Simulation summary

crystal	space group	case	method	remark	result
reaction SiCl3N(CH3)2(a) → SiCl2N(CH3)2(a) + Cl(a) on IrSi(011), Si termination, b < a < c axis convention	-	-	harmonic transition-state theory on optB88-vdW//rev-vdW-DF2	the same calculation in rev-vdW-DF2 missed its lab check on barriers	log10(kf/s⁻¹) at 200 °C 8.1; log10(kf/s⁻¹) at 300 °C 8.9; log10(kf/s⁻¹) at 400 °C 9.4; lg(k_rev/s⁻¹) at 300 °C, site-normalised, unit coverages -6.9; log10 of the reactive sticking coefficient at 300 °C -0.6
In-Ga-Zn oxide (amorphous, 1:1:4 metal atomic ratio)	-	O atom (bonded to 1 In and 2 Zn; 2.06 Å from the defect) at an O vacancy holding two H (charge +2; as one H on metal and a hydroxyl; the missing O was bonded to 1 Ga and 2 Zn; nearest metals Ga at 1.8 Å, Zn at 1.9 Å, Zn at 2.9 Å, Ga at 3.3 Å and Zn at 3.4 Å)	DFT (r2SCAN)	such values missed their lab check; a learned potential made the glass	¹⁷O quadrupole coupling C_Q (eQV_zz/h) -3.43 MHz; electric field gradient asymmetry parameter 0.66
unpassivated silicon (100) in the p(2×2) tilted-dimer structure	-	Hf atom (in C9H17HfN2; bonded to 2 N and 5 C, and to 2 Si of the surface) of the adsorbed product of the step HfCp(NMe2)3 → Hf(C5H5)(NMe2)2* + NMe2*, coverage 0.85 per nm²	r²SCAN ΔSCF on r²SCAN+rVV10 geometries	not checked against measurements; the product may have lower forms; less sure for a transition metal in a compound	initial-state part of the Hf 4f7/2 shift (relative to Hf bonded to 3 N and 5 C in gaseous HfCp(NMe2)3) 2.53 eV
amorphous In-Ga-Zn oxide (In:Ga:Zn = 5:1:6)	-	In atom (bonded to 6 O; to 5 O without the defect; 2.94 Å from the defect) at an O vacancy holding one H (charge +1; as H on metal; the missing O was bonded to 3 In; nearest metals In at 2.1 Å, In at 2.3 Å, In at 2.6 Å, In at 2.9 Å and In at 3.3 Å)	DFT (r2SCAN)	not checked against measurements; a learned potential made the glass; without the cell's charged background, about 0.2 eV higher per unit of positive charge; with the core hole its sign may differ	In 1s binding energy shift in the initial-state approximation, relative to the In mean in the pristine film 0.32 eV; initial-state contribution to the In 1s binding energy shift, referenced to the same atom with no defect present 0.13 eV
gas-phase reaction PbEt → Pb + Et	-	-	ωB97M-V//PBE0-D3(BJ) in PySCF	spin-orbit coupling is treated only roughly	bond strength as the dissociation enthalpy at T = 298 K 121.1 kJ mol⁻¹
In-Ga-Zn oxide (amorphous, 2:1:3 metal atomic ratio)	-	In atom (neighbours O at 2.06, 2.16, 2.16, 2.20 and 2.21 Å; nearest metal Zn at 2.99 Å; 4.58 Å from the defect) at an O vacancy (charge +1; the missing O was bonded to 2 In and 2 Zn; nearest metals Zn at 2.0 Å, In at 2.0 Å, In at 2.4 Å, Zn at 2.8 Å and In at 3.4 Å)	LAK on r²SCAN geometries	a learned potential made the glass; it may ionize in a larger cell; this form is never the stable one in HSE06	site-projected s spin magnetisation (PAW sphere) 0.002 electrons; on-site p spin magnetisation within the PAW radius 0.000 electrons; d-projected spin population within the atomic PAW sphere 0.000 electrons
uncovered (111) face of rhodium	-	Cl atom (bonded to Mo) of intact adsorbed MoO2Cl2, coverage 1.01 per nm²	r²SCAN ΔSCF on r²SCAN+rVV10 geometries	not checked against measurements; at best metastable, as a reacted form is lower; a charge-transfer final state, so the main line may lie higher	Cl 2p3/2 binding energy shift relative to Cl bonded to Mo in gas-phase MoO2Cl2 (work function of the adsorbate-free surface added) -3.80 eV; core-hole screening part of the Cl 2p3/2 CLS relative to Cl bonded to Mo in an isolated MoO2Cl2 molecule, with the pre-adsorption surface work function added to the binding energy -2.38 eV
orthorhombic Ni5Ga3	Cmmm	(010) top surface, current in that plane and perpendicular to [001], single crystal with fully diffuse surfaces, with the a axis shorter than b	r²SCAN + a Boltzmann size-effect model	not checked against measurements; its bulk resistivity comes from a calculation that missed its lab check	295 K resistivity of a square nanowire, 5 nm × 5 nm cross-section 36.1 μΩ·cm; 295 K resistivity of a square nanowire, 10 nm × 10 nm cross-section 23.7 μΩ·cm; 295 K resistivity of a square nanowire, 20 nm × 20 nm cross-section 17.3 μΩ·cm
reaction Si3H8* + Cl* → SiH3SiH2SiH2* + HCl* on Sc/Si-terminated ScSi(010) (axes c < a < b)	-	-	harmonic transition-state theory on r²SCAN+rVV10//rev-vdW-DF2	the same calculation in rev-vdW-DF2 missed its lab check on barriers; the program warned about an electronic state; freeing the products takes more than this barrier; only an estimate, as no saddle converged; a reactant or product has no intact minimum	log₁₀(k1/s⁻¹), forward step, per site with θ = 1 for each adsorbed reactant, T = 200 °C -9.8; log₁₀(k1/s⁻¹), forward step, per site with θ = 1 for each adsorbed reactant, T = 300 °C -5.5; log₁₀(k1/s⁻¹), forward step, per site with θ = 1 for each adsorbed reactant, T = 400 °C -2.5
clean β-Si3N4(0001) slab	-	O atom (in C2H3O; bonded to C, and to Si of the surface) of reacted acetic acid (split into C2H3O (on N and Si) and OH (on Si)), coverage 0.67 per nm²	r²SCAN on r²SCAN+rVV10 geometries	the surface is metastable, as it has a lower form; other products may be lower; less sure, as electrons probably drifted into a level that the hole pulls down	Bader charge on O in the core-hole state, including the charge of the hole -0.80 e; number of electrons gained by the adsorbate on core-hole formation from Bader analysis, which overestimates the charge transfer 0.44
PH/Ir(111)	-	-	rev-vdW-DF2	this method missed its lab check	formation energy referenced to gas-phase PH3 and H2 -2.30 eV
cubic ordered Si0.5Ge0.5	F-43m	Ge PKA, bonded to 4 Si, 144-atom cell at 0 K, kicked along [0.17 -1 0.01], 48° from pointing at a bonded neighbour, on a line that passes 1.6 Å from the Si atom 4.3 Å ahead	r²SCAN molecular dynamics	-	highest kinetic energy reached by any atom except the primary knock-on atom after a recoil of 6.91 eV 0.9 eV; highest kinetic energy reached by any atom except the primary knock-on atom after a recoil of 8.29 eV 1.3 eV; highest kinetic energy reached by any atom except the primary knock-on atom after a recoil of 9.95 eV 1.1 eV; highest kinetic energy reached by any atom except the primary knock-on atom after a recoil of 11.9 eV 1.2 eV; highest kinetic energy reached by any atom except the primary knock-on atom after a recoil of 14.3 eV 1.5 eV; highest kinetic energy reached by any atom except the primary knock-on atom after a recoil of 17.2 eV 1.6 eV
SiCO glass without hydrogen (carbon content 9 at.%, represented by Si42C10O64)	-	one Ne atom, at one cell's lowest site, centred 3.09 Å from the nearest atom of the undisturbed glass, closest contact Ne to O 3.10 Å	r²SCAN on r²SCAN+rVV10 geometries	not checked against measurements; the glass is a bond-switching model	ΔE_sol (free gas → dissolved state, negative if exothermic) -0.06 eV
gaseous SiF3(OtBu)	-	name: (tert-butoxy)trifluorosilane	ωB97M-V//ωB97X-D3(BJ)	not checked against measurements	VIE 11.19 eV; IP_ad 10.13 eV; AEA (anion consists of loosely bound fragments) 0.15 eV; VDE (fragmented anion, loosely held together) 3.20 eV
bare Cu(111)	-	ordered monolayer of the phosphonic acid C11H23O3P (R-PO(OH)2 → RPO3H* + ½ H2, R = undec-10-enyl)	optB88-vdW on rev-vdW-DF2 geometries	not checked against measurements; a small difference, which magnifies errors	differential reaction energy per molecule from 3.64 to 4.55 molecules/nm² (negative = favorable) -2.8 eV; differential reaction energy per molecule from 4.55 to 5.21 molecules/nm² (negative = favorable) -2.5 eV
octafluorocyclobutane adsorbed on bare Mo(110)	-	coverage 0.89 per nm², intact	rev-vdW-DF2	the same calculation in r2SCAN+rVV10 missed its lab check	ΔE_ads (negative means binding) -0.28 eV
a free-standing (10-10) film of 6 cation layers cut from wurtzite (P63mc) GaN	-	2×1 cell, with 3 H2O taken up on each face per 33 Å² cell	one-shot HSE06 on r²SCAN+rVV10 orbitals and geometries	the same calculation in r2SCAN+rVV10 missed its lab check	surface energy (mean of both faces, relative to the crystal and free H2O at 0 K) -0.78 J m-2; mean H2O uptake energy per molecule, relative to the adsorbate-free film (negative if downhill) -1.771 eV
WF5Cl⁺ → F⁺ + WF4Cl in the gas phase	-	-	ωB97M-V//ωB97X-D3(BJ)	not checked against measurements	dissociation energy at 0 K 10.35 eV
α-Al2O3	R-3c	H on O's site, charge +1	DFT (r2SCAN)	-	smallest eigenvalue of the on-site force-constant matrix of H 3.5 eV/Å²; H self-force constant in the principal direction of intermediate stiffness 4.7 eV/Å²; on-site IFC of H (stiffest axis) 6.0 eV/Å²
e + Rh(CO)(PH3) → PH3 + Rh(CO)+ + 2e (dissociative ionization, gas phase)	-	-	PBE0-D3(BJ)//ωB97X-D3(BJ)	not checked against measurements	thermochemical threshold at 0 K 9.25 eV
aqueous [MoO2(H2PO4)(OH)(H2O)2]	-	distorted octahedral, singlet, ligand bound by 1 phosphoryl O, protonated at phosphoryl O ×2; ligand, in any protonation state: phosphate	B3LYP-D4/C-PCM with no outer waters	-	length of the O–H bond to the most positive H atom 0.973 angstrom; zero-point energy (ZPE) 285.3 kJ mol⁻¹; coordination number of Mo 6
a-SiO2 functionalized with OH at 4.1 groups/nm²	-	O atom (in C2F3O2; bonded to C; accepting an H bond from O) of the adsorbed product of the step OH* + CF3COOH → O2CCF3* + H2O, coverage 0.69 per nm²	r²SCAN ΔSCF on r²SCAN+rVV10 geometries	not checked against measurements; one small patch, and a learned potential made the glass; the surface is metastable, as it has a lower form; the product may have lower forms	O 1s binding energy shift relative to O bonded to C in gas-phase CF3COOH -0.52 eV; initial-state contribution to the O 1s core-level shift relative to O bonded to C in gas-phase CF3COOH 0.53 eV; O 1s final-state shift (screening part only) vs. C-bonded O in CF3COOH(g) -1.05 eV
reaction of the F⁻ anion with Ge(OGeH3)(OH)2–OGeH3 (model compound for GeO2) that cleaves the Ge–O linkage in water	-	3 further explicit waters, etchant at 1 mol/L, associative path	ωB97M-V/SMD//B3LYP-D4	this method missed its lab check	electronic energy change on forming the reactant complex from the isolated reactants -63.9 kJ mol⁻¹; electronic energy of TS1 (Ge–F bond formation) relative to the isolated reactants -48.7 kJ mol⁻¹; relative electronic energy of the adduct intermediate (separated reactants set to zero) -71.5 kJ mol⁻¹; TS2 electronic energy referenced to the free reactants (Ge-O bond-breaking step involving 2 H transfers) 1.8 kJ mol⁻¹; electronic energy change from the isolated reactants to the product complex -65.3 kJ mol⁻¹
SnBr2 + Cl⁻ channel of DEA to gaseous SnClBr2	-	-	r²SCAN-D4//ωB97X-D3(BJ)	not checked against measurements	thermochemical threshold at 0 K -1.46 eV